DFT results

[DFT (r2SCAN)] TiRh2Cu in P4/mmm: permittivity at 633 nm (ε1) = 14, permittivity at 633 nm (ε2) = 45
[r²SCAN+rVV10] C2H8Hg3NSb3Se8 in Aem2: energy above hull = 26 meV/atom, cohesive energy = 3.09 eV/atom, density = 5.41 g/cm³, formation energy with spin-orbit coupling = -0.249 eV/atom
[r²SCAN shifted to the HSE06 gap] Li2GeV2SiO10 in Pm: onset of direct absorption at 1 per μm = 3.99 eV, calculated onset above band gap = 0.32 eV, onset of direct absorption at 10 per μm = 4.09 eV, direct absorption at 589 nm = 0.00 per μm, efficiency of an ideal solar cell 0.5 μm thick by direct absorption = 0.0 %
[r²SCAN+rVV10] C23H16 in P21: energy above hull = 148 meV/atom, cohesive energy = 5.49 eV/atom, density = 1.35 g/cm³